- IrPd2NiGe2 [P4/nmm], In_Pd (9-fold site), with 25% indium: PBEsol electronic DOS in a window of about ±0.4 eV centered on the Fermi energy 0.350 states/eV per atom
- Ta4Ti2NbVB8 [C2/m]: PBEsol electronic DOS in a window of about ±0.4 eV centered on the Fermi energy 0.255 states/eV per atom, ΔE_mix vs. P2/m Ta2TiVB4 and P2/m Ta2TiNbB4 5.193 meV/atom